Calculated properties

KSb$_2$(PO$_4$)(SO$_4$)$_2$ in P$\bar{1}$, triclinic, (011)-oriented surface, K-terminated, with O beneath, from the bulk band edges by r2SCAN meta-GGA -> CBM depth below vacuum 1.54 eV
InSb$_2$S$_4$Cl in C2/m, monoclinic, (10$\bar{1}$)-oriented surface, SCl-terminated, with Sb beneath, from the bulk band edges by HSE06 hybrid DFT -> CBM depth below vacuum 4.07 eV
Ca$_2$NbMoO$_6$ in C2/m, monoclinic, (100)-oriented surface, Ca$_2$O$_2$-terminated, with 2 O beneath, from the bulk band edges by r²SCAN+U -> CBM depth below vacuum 1.10 eV
LiTa3O8 in P21/c, (10-1) surface, ending in O over 2 O and O, from the bulk band edges by r2SCAN meta-GGA -> CBM depth below vacuum 5.01 eV
alpha-Ba$_2$ZrF$_8$, (001)-oriented surface, terminated by 2 F, with F beneath, from the bulk band edges by r2SCAN meta-GGA -> CBM depth below vacuum 2.10 eV
Li2GeO3 in Cmc21, (110) surface, ending in LiO over LiGeO, from the bulk band edges by r2SCAN meta-GGA -> CBM depth below vacuum 2.22 eV
half-Heusler VRuSb in F-43m, (111) surface, ending in Sb over Ru, from the bulk band edges by HSE06 hybrid DFT -> CBM depth below vacuum 3.78 eV
CdZn2S3 in Cc, (010) surface, ending in CdZnS over S, from the bulk band edges by HSE06 hybrid DFT -> CBM depth below vacuum 3.83 eV
FeAlF5 in Immm, (011) surface, ending in F over Fe, from the bulk band edges by r²SCAN+U -> CBM depth below vacuum 1.83 eV
Sr$_2$Ga$_2$S$_5$ in Pbca, orthorhombic, (100)-oriented surface, terminated by a half-occupied layer of Sr$_2$S$_2$, with S beneath, from the bulk band edges by HSE06 hybrid DFT -> CBM depth below vacuum 1.97 eV
zinc-blende cadmium(II) sulfide in F$\bar{4}$3m, cubic, (110)-oriented surface, CdS-terminated, with CdS beneath, from the bulk band edges by r2SCAN meta-GGA -> CBM depth below vacuum 4.72 eV [experiment: CdS (P63mc): electron affinity = 4.5 eV (approximate value)]
huntite-type lanthanum scandium borate, (11$\bar{2}$3)-oriented surface, O-terminated, with a half-occupied layer of O, La, a half-occupied layer of B, a half-occupied layer of O, a half-occupied layer of O, BO, a half-occupied layer of Sc and O beneath, from the bulk band edges by HSE06 hybrid DFT -> CBM depth below vacuum 1.15 eV